When CdZn<sub>3</sub>Se<sub>3</sub>Te in R3m is calculated with r²SCAN, the a-axis lattice constant is 8.351 Å and the unit-cell edge length c is 10.18 Å.
We ran HSE on Ag<sub>2</sub>InBSe<sub>4</sub> in I-4 and found that its a-axis lattice constant is 5.938 Å and its unit-cell edge length c is 10.69 Å.
When a sheet of In2GaTeSe2 is calculated with r²SCAN, the a-axis lattice constant is 4.050 Å, the lattice parameter b is 21.05 Å and the height difference Δz between the highest and lowest atoms is 5.470 Å.
When a Ni<sub>Co</sub> center (12-fold site) in GdCo<sub>9</sub>Si<sub>2</sub> in I4<sub>1</sub>/amd (1 out of 18) is calculated with GGA-PBEsol, the a-axis lattice constant is 9.535 Å, the unit-cell edge length c is 6.190 Å, the average distance from the impurity site to the 12 nearest atoms is 2.559 Å and the change in cell volume per atom is 0.023 %.
We ran GGA-PBEsol on a vanadium dopant on a Ta site in double perovskite Ba<sub>2</sub>HoTaO<sub>6</sub> (1 out of 4) and found that its a-axis lattice constant is 8.352 Å, its average distance from the impurity site to the 6 nearest atoms is 1.911 Å and its change in cell volume per atom is -1.718 %.
When a Sc<sub>Ti</sub> center (site 1 of 2) in Ti in C2/m (1 out of 36) is calculated with r²SCAN, the a-axis lattice constant is 5.086 Å, the lattice parameter b is 2.939 Å, the unit-cell edge length c is 7.234 Å, the average distance from the impurity site to the 12 nearest atoms is 2.965 Å and the change in cell volume per atom is 0.928 %.
We ran r²SCAN on a Pd<sub>Au</sub> center (site 1 of 2) in Sr<sub>4</sub>Au<sub>3</sub>Bi in I4/mmm (1 out of 15) and found that its a-axis lattice constant is 5.542 Å, its unit-cell edge length c is 15.40 Å, its average distance from the impurity site to the 8 nearest atoms is 3.351 Å and its change in cell volume per atom is -0.331 %.
When Mg<sub>12</sub>RhIn<sub>3</sub> in P4/mmm is calculated with r²SCAN, the a-axis lattice constant is 4.363 Å and the unit-cell edge length c is 17.61 Å.
When an Al<sub>Zn</sub> center (4-fold site) in ThZn<sub>4</sub> in I4/mmm (1 out of 20) is calculated with r²SCAN, the a-axis lattice constant is 4.245 Å, the unit-cell edge length c is 10.29 Å, the average distance from the impurity site to the 4 nearest atoms is 2.554 Å and the change in cell volume per atom is 0.309 %.
When SrMg<sub>2</sub>Rh in R3m is calculated with r²SCAN, the a-axis lattice constant is 4.615 Å and the unit-cell edge length c is 16.89 Å.
When a Hg<sub>Ga</sub> center in hexagonal GaS (1 out of 16) is calculated with r2SCAN+D3(BJ), the a-axis lattice constant is 3.610 Å, the unit-cell edge length c is 15.23 Å, the average distance from the impurity site to the 4 nearest atoms is 2.528 Å and the change in cell volume per atom is -0.102 %.
When Na<sub>3</sub>GaI<sub>4</sub> in I4/mmm is calculated with r²SCAN, the a-axis lattice constant is 6.501 Å and the unit-cell edge length c is 13.02 Å.
When Fe4Co5 in I4/mmm is calculated with r²SCAN, the a-axis lattice constant is 8.506 Å and the unit-cell edge length c is 2.829 Å.
We ran r²SCAN on Hf<sub>2</sub>VCN<sub>2</sub> in P3m1 and found that its a-axis lattice constant is 3.171 Å and its unit-cell edge length c is 7.530 Å.
We ran r²SCAN on Sn substituting for In (site 1 of 4) in In4Ga2PAs5 in P1 (1 in 12) and found that its a-axis lattice constant is 4.200 Å, its lattice parameter b is 8.383 Å, its unit-cell edge length c is 9.438 Å, its average distance from the impurity site to the 4 nearest atoms is 2.642 Å and its change in cell volume per atom is 0.935 %.
We ran r²SCAN on FeCoPd<sub>2</sub>P<sub>2</sub> in P-4m2 and found that its a-axis lattice constant is 3.610 Å and its unit-cell edge length c is 5.763 Å.
We ran r²SCAN on an Ir<sub>Ru</sub> center in Ru<sub>2</sub>CoNi<sub>2</sub>Al<sub>5</sub> in P4/mmm (1 out of 8) and found that its a-axis lattice constant is 2.950 Å, its unit-cell edge length c is 14.20 Å, its average distance from the impurity site to the 14 nearest atoms is 2.729 Å and its change in cell volume per atom is 0.028 %.
When La5Sb3 in P63/mcm is calculated with GGA-PBEsol, the a-axis lattice constant is 9.450 Å and the unit-cell edge length c is 6.530 Å. Experiment gives La5Sb3 (P63/mcm) a = 9.42, c = 6.62 Å (D8_8).
We ran HSE on a Hg<sub>Cd</sub> center (next to 4 Te) in PbCd<sub>2</sub>STe<sub>2</sub> in P3m1 (1 out of 8) and found that its a-axis lattice constant is 4.674 Å, its unit-cell edge length c is 11.31 Å, its average distance from the impurity site to the 4 nearest atoms is 2.858 Å and its change in cell volume per atom is 0.038 %.
We ran r²SCAN on GaAl<sub>5</sub>N<sub>6</sub> in P3m1 and found that its a-axis lattice constant is 3.118 Å and its unit-cell edge length c is 15.05 Å.
When a Cr<sub>W</sub> center (3-fold site) in Nb<sub>2</sub>WAlC<sub>2</sub> in P3m1 (1 out of 8) is calculated with r²SCAN, the a-axis lattice constant is 3.078 Å, the unit-cell edge length c is 19.01 Å, the average distance from the impurity site to the 3 nearest atoms is 2.006 Å and the change in cell volume per atom is -0.572 %.
When a Cl<sub>F</sub> center (6-fold site) in Ce<sub>2</sub>SeF<sub>4</sub> in R-3m (with 25% chlorine) is calculated with GGA-PBEsol, the a-axis lattice constant is 4.387 Å, the unit-cell edge length c is 22.24 Å, the average distance from the impurity site to the 6 nearest atoms is 2.623 Å and the change in cell volume per atom is 12.49 %.
We ran r²SCAN on Sc<sub>4</sub>SbTe<sub>4</sub> in C2/m and found that its a-axis lattice constant is 13.82 Å, its lattice parameter b is 4.145 Å and its unit-cell edge length c is 10.20 Å.
When TiNbGa6 in P4/mmm is calculated with r²SCAN, the a-axis lattice constant is 3.770 Å and the unit-cell edge length c is 8.751 Å.